First-principles data

DFT (PBEsol) gives tantalum niobium nitride (Ta2NbN3) (P-6m2, no. 187) a cell volume per atom of 10.6 Å³/atom.
PET-MAD-S 1.6+D3(BJ) (machine-learned potential) predicts that PZT 50/50 (Pb2ZrTiO6) (Imm2, no. 44) has a cell volume per atom of 13.4 Å³/atom.
CHGNet 0.3.0 (machine-learned potential) predicts that calcium hafnium tungsten sulfide (CaHf2W2S6) (P4/mmm, no. 123) has a cell volume per atom of 19.2 Å³/atom.
DFT (PBE) predicts that strontium hafnate (SrHfO3) (P4/mbm, no. 127) (-3% equibiaxial strain in (110)) has a cell volume per atom of 13.3 Å³/atom.